First-principles data

[PBEsol] hexagonal Cu1 S2 Ta1 (space group P63mc): N(E) within ~0.4 eV of EF = 0.062 states/eV per atom
[r2SCAN+D3(BJ)] monoclinic ordered Mo0.5W0.5SSe0.75Te0.25 (space group Pm), 1 + 1 superlattice: hole effective mass (harmonic mean over directions) = 0.846 m_e
[PBE] trigonal ordered Sc0.5In0.5N (space group P3m1), 3 + 3 superlattice (remark: doubtful: it includes the strain energy of another functional's geometry): ΔEf = -0.83 eV atom⁻¹
[AM05] orthorhombic B2 Fe1 Ni1 (space group Pmn21) (remark: doubtful: it includes the strain energy of another functional's geometry): ΔEf = -0.42 eV atom⁻¹